Simulation summary

r²SCAN+rVV10 run on non-crystalline Si₃N₄ with 4.3 surface NH₂ and 4.3 surface NH per square nanometer, reaction Mo(CO)6 → Mo(CO)5* + CO at a full inhibitor layer of 2,2,6,6-tetramethyl-3,5-heptanedione (enol) (bound by Hthd + NH2* → C11H19O2* + NH3; 1.7 per nm²), less one molecule per cell,, surface cell area 1.16 nm² (remark: one patch of a glass that a learned potential made; the reference layer relaxed to a lower form; the slab has a lower form) finished: d_TS(Mo–N), reacting atoms = 2.92 angstrom, d_TS(Mo–C), reacting atoms = 2.92 angstrom
r²SCAN+rVV10 run on bare tungsten(110), reaction Mo(NtBu)2(NMe2)2 → Mo(NtBu)2(NMe2)* + NMe2* (Mo(NtBu)2(NMe2)2 = bis(tert-butylimido)bis(dimethylamido)molybdenum) at a full inhibitor layer of aniline (bound by aniline → C6H6N* + ½ H2; 2.0 per nm²), less one molecule per cell,, surface cell area 1.48 nm² finished: d_TS(Mo–N), reacting atoms = 2.44 angstrom, d_TS(Mo–W), reacting atoms = 2.85 angstrom, d_TS(N–W), reacting atoms = 3.11 angstrom